Simulation summary

2H-WS2 (space group P63/mmc), sheet, 4 layers by rev-vdW-DF2 → hole effective mass (harmonic mean over directions) 0.722 m_0